orthorhombic Cu$_6$In$_2$SnSb (Pmm2) | optB86b-vdW | computed band gap: 0.0 eV
cubic TiCo (Pm$\bar{3}$m), -1% biaxial strain in the (110) plane | MACE-MPA-0 (machine-learned potential) | volume: 13 Å³ per atom
monoclinic Ti$_2$SnPtS$_8$ (P2/m) | r2SCAN+D3(BJ) | formation energy: -1.0 eV per atom
trigonal Al$_2$B$_2$P$_3$As (P3m1) | DFT (LDA) (remark: doubtful) | density of states within about 0.2 eV of the Fermi level: 0.084 states/eV per atom
orthorhombic Ta$_2$Ni$_5$Pd$_5$ (Pmmm), -3% uniaxial strain along [010] | EAM (force field) | volume: 14 Å³ per atom
CrFe2S4 (Cm) | MACE-MPA-0 (machine-learned potential) | formation energy: -0.5 eV per atom
Ba5ZnCd5 (Amm2), +2% biaxial strain in the (001) plane | DFT (PBEsol) | density of states within about 0.4 eV of the Fermi level: 0.877 states/eV per atom | energy relative to the unstrained cell: 3.174 meV/atom | mean in-plane stress, positive in tension: 0.792 GPa
LiLuH4 (I41/a) | PET-MAD-S 1.6 (machine-learned potential) (remark: without LO-TO splitting) | highest zone-center phonon frequency: 1403 cm⁻¹
monoclinic Ru$_4$PtNi (Cm), Cm order with 50% unlike pairs | hybrid DFT (HSE06) (remark: doubtful: it includes the strain energy of another functional's geometry) | energy relative to the Amm2 order: 1.414 meV/atom
La2PtCuAl4 (Amm2) | SevenNet-l3i5 (machine-learned potential) | bulk modulus: 75 GPa
monoclinic gold trichloride (AuCl$_3$) (P2$_1$/c) | B1WC | computed band gap: 2.3 eV
tetragonal Nb$_2$Co$_2$GaSb (I$\bar{4}$2d) | DFT (LDA) (remark: doubtful: it includes the strain energy of another functional's geometry) | formation energy: -0.5 eV per atom
orthorhombic TaPd$_3$Rh$_5$ (Imm2) | SevenNet-l3i5 (machine-learned potential) | shear modulus (Hill average): 57.49 GPa | Young's modulus (Hill average): 158.9 GPa | Poisson's ratio (Hill average): 0.382 | longitudinal speed of sound in a polycrystal: 4.926 km/s | transverse speed of sound in a polycrystal: 2.150 km/s | elastic Debye temperature: 292.8 K
monoclinic MgAl (C2/m) | DFT (r2SCAN) | volume: 19 Å³ per atom
hexagonal Nb$_2$Mn$_3$Au (P6$_3$/mmc) | AM05 | density of states within about 0.4 eV of the Fermi level: 1.032 states/eV per atom
rhombohedral Cu3K2RbP2 (R-3m, no. 166), uniaxially strained by +2.25% along [11-20] | PBE0 | computed band gap: 2.8 eV